Simulation summary

crystal & symmetry & observed & theory & remark & ΔH$_f$ [eV atom⁻¹] \\
\hline
VSbO5 & P4/nmm & - & vdW-DF2 & - & -1.7 \\
monoclinic Pd3 Pt6 Sc1 Y2 & C2/m, monoclinic & - & LDA & doubtful: it includes the strain energy of another functional's geometry & -1.0 \\
tetragonal Ba1 Ga3 Mg1 & I$\bar{4}$m2, tetragonal & - & HSE06 & - & -0.4 \\
rhombohedral Al3 Ga2 N3 P2 & R3m, rhombohedral & - & LDA & - & -0.8 \\
orthorhombic Mo1 P4 Ta1 W2 & Pmm2, orthorhombic & - & r2SCAN & - & -0.6 \\
rhombohedral Cl1 F6 Li1 & R$\bar{3}$, rhombohedral & - & PBEsol & - & -1.2 \\
TiNb2CN2 & Amm2 & - & optB88-vdW & doubtful: it includes the strain energy of another functional's geometry & -1.0 \\
PtNi2Cu3 & P-6m2 & - & AM05 & doubtful: it includes the strain energy of another functional's geometry & 0.0 \\
hexagonal Mn2 Ni3 Y1 & P6/mmm, hexagonal & - & PBEsol & - & -0.1 \\
trigonal Al2 Ca1 O8 Si2 & P$\bar{3}$, trigonal & Al2 Ca1 O8 Si2 (P-1): formation enthalpy = -4227.9 kJ/mol (298 K) & WC & doubtful: it includes the strain energy of another functional's geometry & -3.0 \\
Zr2PtS2Se4 & P3m1 & - & r²SCAN+rVV10 & - & -1.2 \\
monoclinic Cd2 Hg1 S4 Zn1 & Cm, monoclinic & - & r2SCAN & - & -0.7 \\
hexagonal Al1 Pd1 Ti1 & P6$_3$/mmc, hexagonal & - & PET-OMAD-S (machine-learned potential) & - & -0.7 \\
tetragonal Na2 P1 S4 Tl1 & I$\bar{4}$2m, tetragonal & - & SG4 & - & -0.7 \\
hexagonal Hf2 N6 Nb1 Zr3 & P$\bar{6}$m2, hexagonal & - & r²SCAN+rVV10 & doubtful: it includes the strain energy of another functional's geometry & -1.9 \\
rhombohedral Ge2 Sb1 Sc1 Se5 & R3m, rhombohedral & - & rVV10 & - & -0.6 \\